Crystal & Space group & Case & Functional & Result \\
\hline
TiTaGe2Si2 & C2 & (100) surface, 8.5 Å film & rev-vdW-DF2 & electronic DOS in a window of about ±0.2 eV centered on the Fermi energy 0.513 states/eV per atom \\
Zr2TiSnN4Cl4 & Fmm2 & - & DFT-LDA & ZrTiN₂Cl₂–ZrSnN₂Cl₂ mixing energy (Pmm2 endmembers as reference) 4.712 meV atom⁻¹ \\